Calculated properties

Compound; Symmetry; Functional; Result
Cd(C₄H₃N₂Cl)₂(SCN)₂; P-1; r²SCAN+rVV10; heat of formation 0.02 eV per atom
Sr₂CuTaO₆; Fm-3m; DFT-r2SCAN; "n(Cu 3d) per atom summed over filled states 8.8; Cu 3d-band center vs. VBM (occupied states) -3.56 eV; n(Ta 5d) per atom summed over filled states 2.4; Ta 5d-band center vs. VBM (occupied states) -3.70 eV; n(O 2p) per atom summed over filled states 5.1; O 2p-band center vs. VBM (occupied states) -2.21 eV"
Na5CuF8; Cmmm; DFT-r2SCAN; "E_hull 31 meV per atom; atomisation energy per atom 3.79 eV per atom; density 2.86 g/cm^3"
Mg₈RuCu₂; Immm; DFT-r2SCAN; "spectral reflectance R(λ) at 450 nm 67 %; spectral reflectance R(λ) at 550 nm 65 %; spectral reflectance R(λ) at 633 nm 65 %; spectral reflectance R(λ) at 650 nm 65 %"